Calculated properties

1. Bi₆ZnO₈(SO₄)₂ (space group C2), (20-1) surface plane, terminated by Bi over O, from the bulk band edges: r2SCAN EA 2.08 eV